Calculated properties

Q: What does r2SCAN give for La2NiPN in P21/m?
A: The electric field gradient Vzz at N is 0.73 ×10²¹ V/m², the asymmetry parameter of the electric field gradient at N is 0.16, the unsigned quadrupole coupling constant (QCC) of N is 0.358 MHz and the highest-frequency N NQR line is 0.283 MHz.